DFT results

ordered Ge0.1Sn0.9 (space group R3m), (0001) biaxial strain, ε∥ = +3%, ε⊥ = 0; r²SCAN; frequency of the lowest Γ-point optical mode (negative values denote imaginary frequencies): 27.85 1/cm